Calculated properties

Q: What does GW (G₀W₀@HSE06) give for HfZrS4 in P-3m1 (1 + 1 superlattice)?
A: The calculated band gap Eg is 2.00 eV.